PET-OMat-S (machine-learned potential) predicts that AgAuSSe (R3m) has a cell volume per atom of 24.7 Å3/atom.

PBE+D3(BJ) gives Ti2N2ClBr (Pmm2) (remark: doubtful) a conduction-band effective mass of 0.32 m_0.